| Compound | System | Theory | Remark | Result |
|---|---|---|---|---|
| bcc Mo(110)/Mo(110) interface with 3.6 × 10¹⁴ Si atoms/cm² between the two sides | lower layer first, close-packed rows parallel | RPBE | the same calculation in r2SCAN missed its lab check; an idealized interface; the parted faces rebuild | W_sep at the weakest cut 4.71 J m⁻² |
| the Σ3 (111)[1-10] symmetric tilt grain boundary in diamond-cubic Si | - | GGA-PBEsol | not checked against measurements | work of separation of the interface 3.28 J m⁻² |
| D022 Al3Ti(112) / 7.3 O atoms per nm² / D022 Al3Ti(112) junction | stack given from the bottom upwards, close-packed rows parallel, two leads in alignment | r²SCAN | this method missed its lab check; an idealized interface; it has moments that may be an artifact; a lower structure may exist | W_sep at the weakest cut 1.67 J m⁻² |
| D023 Al3Zr(114) / 7.7 O atoms per nm² / D023 Al3Zr(114) junction | stack given from the bottom upwards, close-packed rows parallel, two leads in alignment | RPBE | the same calculation in r2SCAN missed its lab check; an idealized interface; the parted faces rebuild | W_sep at the weakest cut 1.14 J m⁻² |
| Σ43 (335)[1-10] symmetric tilt grain boundary in rock-salt TiC | - | RPBE | not checked against measurements | work of separation of the interface 4.30 J m⁻² |
| (31-44) twin boundary in A3 Re | - | RPBE | not checked against measurements; may depend on the cell's size | work of separation of the interface 4.99 J m⁻² |
| fcc aluminum bicrystal with a Σ3 [1-10] asymmetric tilt boundary joining (441) and (225) planes | - | RPBE | not checked against measurements | work of separation of the interface 1.56 J m⁻² |
| Σ17 (223)[1-10] symmetric tilt GB of CsCl-type NiAl | - | RPBE | not checked against measurements; the cut leaves faces that lie above the crystal's plain ones; may depend on the cell's size | work of separation of the interface 2.98 J m⁻² |
| Σ5 (001) twist grain boundary in L12 Al3Sc | - | RPBE | not checked against measurements; the cut leaves faces that lie above the crystal's plain ones | work of separation of the interface 1.79 J m⁻² |
| W grain boundary (bcc, Σ25, symmetric tilt, rotation axis [001], plane (710)) | - | r²SCAN | not checked against measurements | work of separation of the interface 6.31 J m⁻² |
| the Σ61 (650)[001] symmetric tilt grain boundary in fcc Rh | - | RPBE | not checked against measurements; a lower structure may exist; may depend on the cell's size | work of separation of the interface 3.52 J m⁻² |
| Σ25 [001] symmetrical tilt boundary on the (430) plane in face-centred cubic iridium | - | RPBE | not checked against measurements | work of separation of the interface 3.78 J m⁻² |
| Σ7 (321)[-111] symmetric tilt grain boundary in rock-salt TaC | - | RPBE | not checked against measurements | work of separation of the interface 3.27 J m⁻² |
| the (30-31)[1-210] symmetric tilt grain boundary in hcp Ru | - | RPBE | not checked against measurements; a lower structure may exist; may depend on the cell's size | work of separation of the interface 4.04 J m⁻² |
| the Σ29 (423)[11-2] symmetric tilt grain boundary in CsCl-type IrAl | - | r²SCAN | not checked against measurements | work of separation of the interface 3.37 J m⁻² |
| (032) twin boundary in C54-phase TiSi2 | cell setting with a < b < c | RPBE | not checked against measurements | work of separation of the interface 2.42 J m⁻² |
| the Σ5 (430)/(100)[001] asymmetric tilt grain boundary in bcc Nb | - | GGA-PBEsol | not checked against measurements; may depend on the cell's size | work of separation of the interface 3.79 J m⁻² |
| the (101)[010] symmetric tilt grain boundary in rutile SnO2 | - | GGA-PBEsol | not checked against measurements | work of separation of the interface 3.03 J m⁻² |
| (31-43) twin boundary in WC-type MoP | - | GGA-PBEsol | not checked against measurements | work of separation of the interface 3.23 J m⁻² |
| the (101) twin boundary in β-Ga2O3 | - | HSE06 | not checked against measurements | work of separation of the interface 2.69 J m⁻² |
| Σ11 (113)[1-10] symmetric tilt grain boundary in diamond-cubic C | - | r²SCAN | not checked against measurements | work of separation of the interface 8.05 J m⁻² |
| Σ5 (001) twist grain boundary in fluorite CoSi2 | - | RPBE | not checked against measurements; may include another fault beside the boundary; a lower structure may exist | work of separation of the interface 3.00 J m⁻² |
| (22-41)[1-100] symmetric tilt grain boundary in hcp Ti | - | r²SCAN | not checked against measurements; r2SCAN puts another bulk phase lower; the work of separation may be too high; may not be converged; may depend on the cell's size | work of separation of the interface 3.47 J m⁻² |
| diamond-structure Ge asymmetric tilt GB (Σ = 3, GB planes (22-1) and (001), tilt axis [1-10]) | - | GGA-PBEsol | not checked against measurements; may not be converged | work of separation of the interface 1.64 J m⁻² |